compound & space group & functional & real dielectric function ε_1(633 nm) & imaginary dielectric function ε_2(633 nm) \\
\hline
monoclinic SnP₄ & P2₁/c & r²SCAN & 9.9 & 17 \\
Zr6NbZn5 & Immm & r²SCAN & 5.6 & 24 \\
ZrPd2Pt5 & Fmmm & r²SCAN & -9.2 & 30 \\
tetragonal niobium(II) sulfide & I4₁md & r²SCAN & 6.7 & 15 \\
Ni6SnGe & P-6m2 & r²SCAN & -5.8 & 19 \\
tetragonal ScZrAl₂ & P4/mmm & r²SCAN & 2.0 & 18 \\
tetragonal dysprosium nickel borocarbide & I4/mmm & r²SCAN & 2.4 & 18 \\
trigonal NiPo₂ & P3̄m1 & r2SCAN+rVV10 & -16 & 21 \\
tetragonal Ca₂CuZn₃Ge₄ & P4̄m2 & r²SCAN & 5.0 & 18 \\
CrNi7 & P-6m2 & r²SCAN & -13 & 22 \\
orthorhombic BaPdSb₃ & Cmcm & r2SCAN+rVV10 & -0.73 & 14 \\
orthorhombic CaMgPdGa₂ & Imm2 & r²SCAN & -9.9 & 15 \\